Calculated properties

OH-terminated amorphous SiO2 (4.1 OH nm⁻²), C atom (in C4H12N, which has no bond to the surface; bonded to 3 H and C; 2.0 Å below the adsorbate-free surface's top heavy atom) of reacted HNEt2 (turned into C4H12N (with H from the slab, with no bond to the surface)), coverage 0.69 × 10¹⁴ cm⁻² by r2SCAN ΔSCF on r2SCAN+rVV10 geometries (remark: not checked against measurements; one small patch, and a learned potential made the glass; the surface is metastable, as it has a lower form; other products may be lower) => core-level C 1s binding-energy shift (relative to C bonded to 3 H and C in gaseous HNEt2) -0.16 eV, initial-state part of the C 1s shift (relative to C bonded to 3 H and C in gaseous HNEt2) 0.84 eV, final-state (screening) part of the C 1s shift (relative to C bonded to 3 H and C in gaseous HNEt2) -1.00 eV
hydroxylated monoclinic HfO2(-111), with 2.3 terminal OH and 2.3 bridging OH per nm², C atom (in C9H21HfO3; bonded to H, O and 2 C; one of 3 alike) of the adsorbed product of the step O-H* + Hf(OiPr)4 → O-Hf(OiPr)3* + iPrOH, coverage 0.76 per nm² by PBEsol ΔSCF on r2SCAN+rVV10 geometries (remark: not checked against measurements; the product may have lower forms) => core-level C 1s binding-energy shift (relative to C bonded to H, O and 2 C in gaseous Hf(OiPr)4) 0.04 eV
clean Mo(110), C atom (in CH3; bonded to 3 H, and to 3 Mo of the surface; one of 2 alike) of reacted GaMe3 (split into CH3Ga (on Mo) and 2 × CH3 (on Mo)), coverage 0.89 × 10¹⁴ cm⁻² by PBEsol ΔSCF on r2SCAN+rVV10 geometries (remark: not checked against measurements; other products may be lower) => C 1s XPS chemical shift vs. gas-phase Ga(CH3)3 (C bonded to 3 H and Ga) after adding the surface's pre-adsorption work function -0.69 eV
clean Ru(0001), C atom (bonded to H, 2 C and Co; one of 5 alike) of intact adsorbed CoCp(CO)2, coverage 0.99 × 10¹⁴ cm⁻² by RPBE ΔSCF on r2SCAN+rVV10 geometries (remark: not checked against measurements; at best metastable, as a reacted form is lower) => core-level C 1s binding-energy shift (relative to C bonded to H, 2 C and Co in gaseous CoCp(CO)2, after adding the adsorbate-free surface's work function) -1.63 eV
H-terminated Si(100)-(2×1) (one H per dimer atom), C atom (in C5H13O2Si; bonded to 3 H and O; one of 2 alike) of the adsorbed product of the step Si-H* + Si(nPr)(OMe)3 → Si-Si(nPr)(OMe)2* + MeOH, coverage 0.85 × 10¹⁴ cm⁻² by HSE06 ΔSCF on r2SCAN+rVV10 geometries (remark: not checked against measurements; the product may have lower forms) => core-level C 1s binding-energy shift (relative to C bonded to 3 H and O in gaseous Si(nPr)(OMe)3) -1.39 eV
hydroxylated α-Al2O3(0001) surface with 15.3 bridging OH groups per nm², C atom (in C5H5Ru; bonded to H, 2 C and Ru; one of 5 alike) of the adsorbed product of the step O-H* + RuCp2 → O-Ru(C5H5)* + CpH, coverage 0.73 × 10¹⁴ cm⁻² by r2SCAN ΔSCF on r2SCAN+rVV10 geometries (remark: not checked against measurements; the product may have lower forms) => core-level C 1s binding-energy shift (relative to C bonded to H, 2 C and Ru in gaseous RuCp2) -1.44 eV, initial-state part of the C 1s shift (relative to C bonded to H, 2 C and Ru in gaseous RuCp2) -0.74 eV, final-state (screening) part of the C 1s shift (relative to C bonded to H, 2 C and Ru in gaseous RuCp2) -0.70 eV
clean W(110), C atom (bonded to 2 O, and to 2 W of the surface) of intact adsorbed CO2, coverage 0.88 × 10¹⁴ cm⁻² by r2SCAN ΔSCF on r2SCAN+rVV10 geometries (remark: not checked against measurements; at best metastable, as a reacted form is lower) => C 1s binding energy shift relative to C bonded to 2 O in gas-phase CO2, with the work function of the adsorbate-free surface added -6.95 eV, carbon 1s chemical shift (initial-state part, relative to carbon bonded to 2 O in CO2 vapour, after adding the work function of the surface without adsorbates) -1.18 eV, relaxation contribution to the C 1s chemical shift relative to C bonded to 2 O in the free CO2 molecule, after addition of the adsorbate-free substrate's work function -5.77 eV